At the r2SCAN meta-GGA level, Cu$_{2}$C$_{3}$S$_{3}$ in P$\bar{1}$ (for T = 300 K) shows a median group velocity v$_{g}$ of the heat carriers in the direction of maximum thermal conductivity of 2.3 km s⁻¹ and a median lifetime of heat-carrying phonons along the direction of highest thermal conductivity of 1.4 ps.
At the r2SCAN+U level, NaMnO2 in Pmmn (at 300 K) shows a median speed of the phonons responsible for heat conduction along the hardest heat-flow direction of 3.1 km s⁻¹ and a median relaxation time τ of the heat carriers in the most thermally resistive direction of 11 ps.
According to r2SCAN+rVV10, AlCl3 in C2/m (at 600 K) has a median speed of the phonons responsible for heat conduction along the hardest heat-flow direction of 1.7 km s⁻¹ and a median relaxation time τ of the heat carriers in the most thermally resistive direction of 6.7 ps.
According to r2SCAN+rVV10, Cu2MoS4 in P-42m (at 600 K) has a median group velocity v$_{g}$ of the heat carriers in the direction of maximum thermal conductivity of 2.2 km s⁻¹ and a median lifetime of heat-carrying phonons along the direction of highest thermal conductivity of 7.0 ps.
According to r2SCAN+rVV10, In4Se3S in P63mc (at 300 K) has a median group velocity v$_{g}$ of the heat carriers in the direction of maximum thermal conductivity of 1.3 km s⁻¹ and a median lifetime of heat-carrying phonons along the direction of highest thermal conductivity of 38 ps.
According to r2SCAN meta-GGA, MnTa2Se4 in C2/m (at 600 K) has a median speed of the phonons responsible for heat conduction along the hardest heat-flow direction of 1.2 km s⁻¹ and a median relaxation time τ of the heat carriers in the most thermally resistive direction of 6.0 ps.
At the r2SCAN+rVV10 level, orthorhombic vanadium(V) oxide in Pmmn (for T = 300 K) shows a median group velocity v$_{g}$ of the heat carriers in the direction of maximum thermal conductivity of 3.1 km s⁻¹ and a median lifetime of heat-carrying phonons along the direction of highest thermal conductivity of 4.5 ps.
According to r2SCAN+rVV10, tin diselenide in R$\bar{3}$m (for T = 300 K) has a median group velocity v$_{g}$ of the heat carriers in the direction of maximum thermal conductivity of 2.0 km s⁻¹ and a median lifetime of heat-carrying phonons along the direction of highest thermal conductivity of 9.6 ps.
At the r2SCAN meta-GGA level, Ag$_{2}$AuAlF$_{6}$ in C2/m (for T = 300 K) shows a median group velocity v$_{g}$ of the heat carriers in the direction of maximum thermal conductivity of 1.8 km s⁻¹ and a median lifetime of heat-carrying phonons along the direction of highest thermal conductivity of 3.7 ps.
At the r2SCAN meta-GGA level, NaSrP$_{3}$O$_{9}$ in P$\bar{1}$ (for T = 300 K) shows a median group velocity v$_{g}$ of the heat carriers in the direction of maximum thermal conductivity of 1.8 km s⁻¹ and a median lifetime of heat-carrying phonons along the direction of highest thermal conductivity of 2.1 ps.
According to r2SCAN meta-GGA, BaRh(PO$_{4}$)$_{2}$ in C2/m (for T = 300 K) has a median group velocity v$_{g}$ of the heat carriers in the direction of maximum thermal conductivity of 2.2 km s⁻¹ and a median lifetime of heat-carrying phonons along the direction of highest thermal conductivity of 1.3 ps.
At the r2SCAN+rVV10 level, BiOF in Pnma (at 300 K) shows a median speed of the phonons responsible for heat conduction along the hardest heat-flow direction of 1.3 km s⁻¹ and a median relaxation time τ of the heat carriers in the most thermally resistive direction of 3.2 ps.
At the r2SCAN+rVV10 level, NbSe3 in P21/m (at 600 K) shows a median group velocity v$_{g}$ of the heat carriers in the direction of maximum thermal conductivity of 1.7 km s⁻¹ and a median lifetime of heat-carrying phonons along the direction of highest thermal conductivity of 7.0 ps.
At the r2SCAN+rVV10 level, Y$_{2}$SeS$_{2}$ in Immm (for T = 300 K) shows a median group velocity v$_{g}$ of the heat carriers in the direction of maximum thermal conductivity of 2.1 km s⁻¹ and a median lifetime of heat-carrying phonons along the direction of highest thermal conductivity of 14 ps.
According to r2SCAN meta-GGA, α-Ga4GeO8 in C2/m (at 300 K) has a median speed of the phonons responsible for heat conduction along the hardest heat-flow direction of 2.7 km s⁻¹ and a median relaxation time τ of the heat carriers in the most thermally resistive direction of 19 ps.
At the r2SCAN+rVV10 level, GeAsSe in C2/m (at 600 K) shows a median speed of the phonons responsible for heat conduction along the hardest heat-flow direction of 1.1 km s⁻¹ and a median relaxation time τ of the heat carriers in the most thermally resistive direction of 12 ps.
According to r2SCAN+rVV10, WMo$_{3}$S$_{8}$ in P$\bar{6}$m2 (for T = 300 K) has a median speed of the phonons responsible for heat conduction along the hardest heat-flow direction of 1.6 km s⁻¹ and a median relaxation time τ of the heat carriers in the most thermally resistive direction of 100 ps.
According to r2SCAN meta-GGA, NaZnHSe in R$\bar{3}$m (for T = 300 K) has a median group velocity v$_{g}$ of the heat carriers in the direction of maximum thermal conductivity of 1.5 km s⁻¹ and a median lifetime of heat-carrying phonons along the direction of highest thermal conductivity of 5.6 ps.
At the r2SCAN+U+rVV10 level, ferric chloride in P312 (for T = 300 K) shows a median speed of the phonons responsible for heat conduction along the hardest heat-flow direction of 1.7 km s⁻¹ and a median relaxation time τ of the heat carriers in the most thermally resistive direction of 14 ps.
At the r2SCAN+rVV10 level, RbSc$_{5}$Te$_{8}$ in C2/m (for T = 600 K) shows a median speed of the phonons responsible for heat conduction along the hardest heat-flow direction of 1.1 km s⁻¹ and a median relaxation time τ of the heat carriers in the most thermally resistive direction of 6.8 ps.
At the r2SCAN meta-GGA level, SrY$_{2}$S$_{4}$ in Pnma (for T = 300 K) shows a median group velocity v$_{g}$ of the heat carriers in the direction of maximum thermal conductivity of 2.0 km s⁻¹ and a median lifetime of heat-carrying phonons along the direction of highest thermal conductivity of 5.3 ps.
At the r2SCAN meta-GGA level, potassium plumbate in Pnma (for T = 300 K) shows a median group velocity v$_{g}$ of the heat carriers in the direction of maximum thermal conductivity of 2.0 km s⁻¹ and a median lifetime of heat-carrying phonons along the direction of highest thermal conductivity of 3.2 ps.
According to r2SCAN meta-GGA, La3SbO4Cl4 in Pmm2 (at 300 K) has a median speed of the phonons responsible for heat conduction along the hardest heat-flow direction of 1.6 km s⁻¹ and a median relaxation time τ of the heat carriers in the most thermally resistive direction of 11 ps.
At the r2SCAN+rVV10 level, ytterbium oxybromide in P4/nmm (for T = 300 K) shows a median speed of the phonons responsible for heat conduction along the hardest heat-flow direction of 0.76 km s⁻¹ and a median relaxation time τ of the heat carriers in the most thermally resistive direction of 28 ps.
According to r2SCAN meta-GGA, TlMnAs$_{3}$S$_{6}$ in P31c (for T = 300 K) has a median group velocity v$_{g}$ of the heat carriers in the direction of maximum thermal conductivity of 1.5 km s⁻¹ and a median lifetime of heat-carrying phonons along the direction of highest thermal conductivity of 2.9 ps.
At the r2SCAN meta-GGA level, copper titanate in P$\bar{1}$ (for T = 600 K) shows a median speed of the phonons responsible for heat conduction along the hardest heat-flow direction of 1.9 km s⁻¹ and a median relaxation time τ of the heat carriers in the most thermally resistive direction of 3.3 ps.
At the r2SCAN meta-GGA level, YMoN3 in P21/m (at 600 K) shows a median speed of the phonons responsible for heat conduction along the hardest heat-flow direction of 2.4 km s⁻¹ and a median relaxation time τ of the heat carriers in the most thermally resistive direction of 11 ps.
According to r2SCAN meta-GGA, NaLi2PO4 in Pnma (at 300 K) has a median group velocity v$_{g}$ of the heat carriers in the direction of maximum thermal conductivity of 3.4 km s⁻¹ and a median lifetime of heat-carrying phonons along the direction of highest thermal conductivity of 3.9 ps.
According to r2SCAN+rVV10, MnGaSe3 in Cmc21 (at 300 K) has a median group velocity v$_{g}$ of the heat carriers in the direction of maximum thermal conductivity of 1.5 km s⁻¹ and a median lifetime of heat-carrying phonons along the direction of highest thermal conductivity of 11 ps.
According to r2SCAN+U, AgNiAlF$_{6}$ in P$\bar{3}$1c (for T = 300 K) has a median speed of the phonons responsible for heat conduction along the hardest heat-flow direction of 1.3 km s⁻¹ and a median relaxation time τ of the heat carriers in the most thermally resistive direction of 4.6 ps.
At the r2SCAN+rVV10 level, Si2Te in Cmcm (at 300 K) shows a median speed of the phonons responsible for heat conduction along the hardest heat-flow direction of 1.1 km s⁻¹ and a median relaxation time τ of the heat carriers in the most thermally resistive direction of 40 ps.
At the r2SCAN meta-GGA level, tetragonal arsenic(V) oxide (for T = 300 K) shows a median group velocity v$_{g}$ of the heat carriers in the direction of maximum thermal conductivity of 2.7 km s⁻¹ and a median lifetime of heat-carrying phonons along the direction of highest thermal conductivity of 5.6 ps.